First-principles data

When ZnO (P63mc) with Al on 6.25% of the Zn sites (2.6×10²¹ cm⁻³) (periodic array of neutral dopants, at the undoped r2SCAN lattice, no spin-orbit coupling) is calculated with r2SCAN (remark: not checked against measurements), the doping-induced valence band edge shift (aligned at the host cores) is -0.042 eV, the band-unfolding weight of the VBM state is 75 %, the proportion of the VBM wavefunction residing on Al is 0.1 %, the conduction-band shift ΔE_c relative to the undoped crystal, aligned at the host cores is -0.120 eV, the spectral weight retained by the conduction band edge is 99 % and the fraction of the conduction band edge state on aluminum is 2.4 %.

When InP:Si (F-43m, N_Si = 6.1×10²⁰ cm⁻³, 3.12% of In sites) (periodic array of neutral dopants, at the undoped r2SCAN+rVV10 lattice, no spin-orbit coupling) is calculated with TASK on r²SCAN geometries (remark: not checked against measurements), the doping-induced valence band edge shift (aligned at the host cores) is -0.062 eV, the band-unfolding weight of the VBM state is 96 %, the proportion of the VBM wavefunction residing on Si is 0.3 %, the conduction-band shift ΔE_c relative to the undoped crystal, aligned at the host cores is -0.162 eV, the spectral weight retained by the conduction band edge is 87 % and the fraction of the conduction band edge state on silicon is 3.9 %.

When β-Ga₂O₃:Sc (C2/m, [Sc] = 6.3×10²⁰ cm⁻³, on 1.67% of Ga sites) (periodic array of neutral dopants, site beside 6 O, at the undoped r2SCAN lattice, no spin-orbit coupling) is calculated with r2SCAN (remark: not checked against measurements), the doping-induced valence band edge shift (aligned at the host cores) is -0.007 eV, the band-unfolding weight of the VBM state is 99 %, the proportion of the VBM wavefunction residing on Sc is 0.1 %, the conduction-band shift ΔE_c relative to the undoped crystal, aligned at the host cores is 0.058 eV, the spectral weight retained by the conduction band edge is 98 % and the fraction of the conduction band edge state on scandium is 0.3 %.

When GaN (P63mc) with Si on 2.08% of the Ga sites (9.2×10²⁰ cm⁻³) (periodic array of neutral dopants, at the undoped r2SCAN lattice, no spin-orbit coupling) is calculated with r2SCAN (remark: not checked against measurements), the doping-induced valence band edge shift (aligned at the host cores) is -0.045 eV, the band-unfolding weight of the VBM state is 95 %, the proportion of the VBM wavefunction residing on Si is 0.1 %, the conduction-band shift ΔE_c relative to the undoped crystal, aligned at the host cores is -0.049 eV, the spectral weight retained by the conduction band edge is 100 % and the fraction of the conduction band edge state on silicon is 0.6 %.

We ran LAK on r²SCAN geometries on Si₃Ge in the P-4m2 structure with 6.25% substitution of Ge by B (7.5×10²⁰ cm⁻³) (ordered alloy, periodic array of neutral dopants, at the undoped r2SCAN lattice, no spin-orbit coupling) (remark: not checked against measurements) and found that its doping-induced valence band edge shift (aligned at the host cores) is 0.067 eV, its band-unfolding weight of the VBM state is 99 %, its proportion of the VBM wavefunction residing on B is 2.0 %, its conduction-band shift ΔE_c relative to the undoped crystal, aligned at the host cores is 0.077 eV, its spectral weight retained by the conduction band edge is 95 % and its fraction of the conduction band edge state on boron is 0.6 %.

We ran HSE06 on r²SCAN geometries on InAs (space group F-43m) doped with Sn to 1.1×10²¹ cm⁻³ (6.25% substitution of In) (periodic array of neutral dopants, at the undoped r2SCAN+rVV10 lattice, no spin-orbit coupling) (remark: not checked against measurements) and found that its doping-induced valence band edge shift (aligned at the host cores) is -0.074 eV, its band-unfolding weight of the VBM state is 99 %, its proportion of the VBM wavefunction residing on Sn is 1.1 %, its conduction-band shift ΔE_c relative to the undoped crystal, aligned at the host cores is -0.203 eV, its spectral weight retained by the conduction band edge is 97 % and its fraction of the conduction band edge state on tin is 4.5 %.

When InP (space group F-43m) doped with Ge to 1.2×10²¹ cm⁻³ (6.25% substitution of P) (periodic array of neutral dopants, at the undoped r2SCAN+rVV10 lattice, no spin-orbit coupling) is calculated with LAK on r²SCAN geometries (remark: not checked against measurements), the doping-induced valence band edge shift (aligned at the host cores) is 0.304 eV, the band-unfolding weight of the VBM state is 81 %, the proportion of the VBM wavefunction residing on Ge is 14 %, the conduction-band shift ΔE_c relative to the undoped crystal, aligned at the host cores is 0.131 eV, the spectral weight retained by the conduction band edge is 96 % and the fraction of the conduction band edge state on germanium is 2.3 %.

We ran TASK on r²SCAN geometries on InAs:Si (F-43m, N_Si = 2.8×10²⁰ cm⁻³, 1.56% of In sites) (periodic array of neutral dopants, at the undoped r2SCAN+rVV10 lattice, no spin-orbit coupling) (remark: not checked against measurements) and found that its doping-induced valence band edge shift (aligned at the host cores) is -0.026 eV, its band-unfolding weight of the VBM state is 98 %, its proportion of the VBM wavefunction residing on Si is 0.1 %, its conduction-band shift ΔE_c relative to the undoped crystal, aligned at the host cores is -0.078 eV, its spectral weight retained by the conduction band edge is 97 % and its fraction of the conduction band edge state on silicon is 1.5 %.

We ran TASK on r²SCAN geometries on 4H-SiC:B (P63mc, 0.781% of Si sites, [B] = 3.8×10²⁰ cm⁻³) (periodic array of neutral dopants, site beside 4 C (hexagonal), at the undoped r2SCAN lattice, site symmetry 3m, no spin-orbit coupling) (remark: not checked against measurements; another form is close in energy, and other methods may prefer it) and found that its doping-induced valence band edge shift (aligned at the host cores) is 0.086 eV, its band-unfolding weight of the VBM state is 83 %, its proportion of the VBM wavefunction residing on B is 1.0 %, its conduction-band shift ΔE_c relative to the undoped crystal, aligned at the host cores is 0.027 eV, its spectral weight retained by the conduction band edge is 99 % and its fraction of the conduction band edge state on boron is 0.1 %.

When Te-doped 3C-SiC (F-43m) with 3.7% of the C sites substituted (1.8×10²¹ cm⁻³) (periodic array of neutral dopants, at the undoped r2SCAN lattice, no spin-orbit coupling) is calculated with r2SCAN (remark: not checked against measurements; its carriers just fill a band of the ordered array, and might be free in a random alloy), the doping-induced valence band edge shift (aligned at the host cores) is 0.187 eV, the band-unfolding weight of the VBM state is 70 %, the proportion of the VBM wavefunction residing on Te is 22 %, the conduction-band shift ΔE_c relative to the undoped crystal, aligned at the host cores is -0.357 eV, the spectral weight retained by the conduction band edge is 91 % and the fraction of the conduction band edge state on tellurium is 4.8 %.

We ran r²SCAN on r²SCAN+rVV10 geometries on 2H-WSe₂ (space group P63/mmc) with Nb replacing 2% of the W atoms (3.2×10²⁰ cm⁻³) (bulk layered crystal, periodic array of neutral dopants, at the undoped r2SCAN+rVV10 lattice, no spin-orbit coupling) (remark: not checked against measurements) and found that its doping-induced valence band edge shift (aligned at the host cores) is 0.040 eV, its band-unfolding weight of the VBM state is 97 %, its proportion of the VBM wavefunction residing on Nb is 2.7 %, its conduction-band shift ΔE_c relative to the undoped crystal, aligned at the host cores is 0.017 eV, its spectral weight retained by the conduction band edge is 99 % and its fraction of the conduction band edge state on niobium is 0.5 %.

When Al-substituted In₂O₃ (Ia-3, 6.25% of the In sublattice, dopant concentration 1.9×10²¹ cm⁻³) (periodic array of neutral dopants, site beside 6 O, at the undoped r2SCAN lattice, site symmetry -3, no spin-orbit coupling) is calculated with LAK on r²SCAN geometries (remark: not checked against measurements; another form is close in energy, and other methods may prefer it), the doping-induced valence band edge shift (aligned at the host cores) is 0.048 eV, the band-unfolding weight of the VBM state is 88 %, the proportion of the VBM wavefunction residing on Al is 0.1 %, the conduction-band shift ΔE_c relative to the undoped crystal, aligned at the host cores is 0.044 eV, the spectral weight retained by the conduction band edge is 100 % and the fraction of the conduction band edge state on aluminum is 1.6 %.

We ran TASK on r²SCAN geometries on phosphorus-doped Si₃Ge (space group P-4m2) at a dopant concentration of 1.5×10²¹ cm⁻³ (4.17% of the silicon sites) (ordered alloy, periodic array of neutral dopants, site beside 4 Si, at the undoped r2SCAN lattice, site symmetry -42m, no spin-orbit coupling) (remark: not checked against measurements; another form is close in energy, and other methods may prefer it) and found that its doping-induced valence band edge shift (aligned at the host cores) is -0.113 eV, its band-unfolding weight of the VBM state is 98 %, its proportion of the VBM wavefunction residing on P is 2.6 %, its conduction-band shift ΔE_c relative to the undoped crystal, aligned at the host cores is -0.078 eV, its spectral weight retained by the conduction band edge is 100 % and its fraction of the conduction band edge state on phosphorus is 2.2 %.

When Ge (Fd-3m) with As on 0.463% of the Ge sites (2.0×10²⁰ cm⁻³) (periodic array of neutral dopants, at the undoped r2SCAN lattice, no spin-orbit coupling, conduction band edge taken at L) is calculated with r2SCAN (remark: not checked against measurements), the doping-induced valence band edge shift (aligned at the host cores) is -0.020 eV, the band-unfolding weight of the VBM state is 100 %, the proportion of the VBM wavefunction residing on As is 0.3 %, the conduction-band shift ΔE_c relative to the undoped crystal, aligned at the host cores is -0.036 eV, the spectral weight retained by the conduction band edge is 98 % and the fraction of the conduction band edge state on arsenic is 1.1 %.

We ran r2SCAN on InGaZnO₄ (space group R3m) with 4% Sn substitution on the In sublattice (4.9×10²⁰ cm⁻³) (crystal with Ga and Zn in separate layers, periodic array of neutral dopants, at the undoped r2SCAN lattice, no spin-orbit coupling) (remark: not checked against measurements) and found that its doping-induced valence band edge shift (aligned at the host cores) is 0.002 eV, its band-unfolding weight of the VBM state is 100 %, its proportion of the VBM wavefunction residing on Sn is 0.0 %, its conduction-band shift ΔE_c relative to the undoped crystal, aligned at the host cores is -0.052 eV, its spectral weight retained by the conduction band edge is 99 % and its fraction of the conduction band edge state on tin is 1.6 %.

When SiGe:Sb (F-43m, N_Sb = 8.7×10²⁰ cm⁻³, 3.7% of Ge sites) (ordered alloy, periodic array of neutral dopants, at the undoped r2SCAN lattice, no spin-orbit coupling) is calculated with HSE06 on r²SCAN geometries (remark: not checked against measurements), the doping-induced valence band edge shift (aligned at the host cores) is -0.049 eV, the band-unfolding weight of the VBM state is 100 %, the proportion of the VBM wavefunction residing on Sb is 2.9 %, the conduction-band shift ΔE_c relative to the undoped crystal, aligned at the host cores is -0.088 eV, the spectral weight retained by the conduction band edge is 99 % and the fraction of the conduction band edge state on antimony is 4.8 %.

When Ge (Fd-3m) with In on 1.56% of the Ge sites (6.8×10²⁰ cm⁻³) (periodic array of neutral dopants, at the undoped r2SCAN lattice, no spin-orbit coupling, conduction band edge taken at L) is calculated with HSE06 on r²SCAN geometries (remark: not checked against measurements), the doping-induced valence band edge shift (aligned at the host cores) is 0.146 eV, the band-unfolding weight of the VBM state is 94 %, the proportion of the VBM wavefunction residing on In is 3.5 %, the conduction-band shift ΔE_c relative to the undoped crystal, aligned at the host cores is 0.054 eV, the spectral weight retained by the conduction band edge is 95 % and the fraction of the conduction band edge state on indium is 0.5 %.

We ran HSE06 on r²SCAN geometries on 4H-SiC (P63mc) with Sn on 2.78% of the Si sites (1.3×10²¹ cm⁻³) (periodic array of neutral dopants, site beside 4 C (hexagonal), at the undoped r2SCAN lattice, site symmetry 3m, no spin-orbit coupling) (remark: not checked against measurements; another form is close in energy, and other methods may prefer it) and found that its doping-induced valence band edge shift (aligned at the host cores) is 0.029 eV, its band-unfolding weight of the VBM state is 92 %, its proportion of the VBM wavefunction residing on Sn is 3.5 %, its conduction-band shift ΔE_c relative to the undoped crystal, aligned at the host cores is 0.015 eV, its spectral weight retained by the conduction band edge is 98 % and its fraction of the conduction band edge state on tin is 2.1 %.

When InGaZnO₄ (space group R3m) with 6.25% Hf substitution on the Ga sublattice (7.7×10²⁰ cm⁻³) (crystal with Ga and Zn in separate layers, periodic array of neutral dopants, at the undoped r2SCAN lattice, no spin-orbit coupling) is calculated with r2SCAN (remark: not checked against measurements), the doping-induced valence band edge shift (aligned at the host cores) is -0.026 eV, the band-unfolding weight of the VBM state is 96 %, the proportion of the VBM wavefunction residing on Hf is 0.1 %, the conduction-band shift ΔE_c relative to the undoped crystal, aligned at the host cores is 0.021 eV, the spectral weight retained by the conduction band edge is 99 % and the fraction of the conduction band edge state on hafnium is 0.7 %.

We ran HSE06 on r²SCAN geometries on InAs (F-43m) with Ge on 3.12% of the In sites (5.6×10²⁰ cm⁻³) (periodic array of neutral dopants, at the undoped r2SCAN+rVV10 lattice, no spin-orbit coupling) (remark: not checked against measurements) and found that its doping-induced valence band edge shift (aligned at the host cores) is -0.039 eV, its band-unfolding weight of the VBM state is 99 %, its proportion of the VBM wavefunction residing on Ge is 0.4 %, its conduction-band shift ΔE_c relative to the undoped crystal, aligned at the host cores is -0.198 eV, its spectral weight retained by the conduction band edge is 90 % and its fraction of the conduction band edge state on germanium is 4.4 %.

We ran HSE06 on r²SCAN geometries on Si (Fd-3m) doped with 1.85 at.% substitutional Al (9.2×10²⁰ cm⁻³) (periodic array of neutral dopants, at the undoped r2SCAN lattice, no spin-orbit coupling) (remark: not checked against measurements) and found that its doping-induced valence band edge shift (aligned at the host cores) is 0.208 eV, its band-unfolding weight of the VBM state is 88 %, its proportion of the VBM wavefunction residing on Al is 5.0 %, its conduction-band shift ΔE_c relative to the undoped crystal, aligned at the host cores is 0.063 eV, its spectral weight retained by the conduction band edge is 99 % and its fraction of the conduction band edge state on aluminum is 1.3 %.

When Ga-substituted 4H-SiC (P63mc, 2.78% of Si atoms replaced, dopant density 1.3×10²¹ cm⁻³) (periodic array of neutral dopants, site beside 4 C (hexagonal), at the undoped r2SCAN lattice, site symmetry 3m, no spin-orbit coupling) is calculated with HSE06 on r²SCAN geometries (remark: not checked against measurements; another form is close in energy, and other methods may prefer it), the doping-induced valence band edge shift (aligned at the host cores) is 0.239 eV, the band-unfolding weight of the VBM state is 79 %, the proportion of the VBM wavefunction residing on Ga is 5.9 %, the conduction-band shift ΔE_c relative to the undoped crystal, aligned at the host cores is 0.094 eV, the spectral weight retained by the conduction band edge is 98 % and the fraction of the conduction band edge state on gallium is 0.9 %.

We ran LAK on r²SCAN geometries on InP:Sn (F-43m, N_Sn = 7.3×10²⁰ cm⁻³, 3.7% of In sites) (periodic array of neutral dopants, at the undoped r2SCAN+rVV10 lattice, no spin-orbit coupling) (remark: not checked against measurements; its carriers are neither clearly free nor bound) and found that its doping-induced valence band edge shift (aligned at the host cores) is -0.036 eV, its band-unfolding weight of the VBM state is 99 % and its proportion of the VBM wavefunction residing on Sn is 0.5 %.

When N-substituted 4H-SiC (P63mc, 6.25% of C atoms replaced, dopant density 3.0×10²¹ cm⁻³) (periodic array of neutral dopants, site beside 4 Si (quasi-cubic), at the undoped r2SCAN lattice, site symmetry 3m, no spin-orbit coupling) is calculated with r2SCAN (remark: not checked against measurements; another form is close in energy, and other methods may prefer it), the doping-induced valence band edge shift (aligned at the host cores) is -0.083 eV, the band-unfolding weight of the VBM state is 92 % and the proportion of the VBM wavefunction residing on N is 0.9 %.